Simulation summary

Q: What does r²SCAN give for monoclinic Ga$_3$In$_3$P$_2$Sb$_4$ [Cm]?
A: The average distance from the In site to its 4 nearest neighbors is 2.729 Å.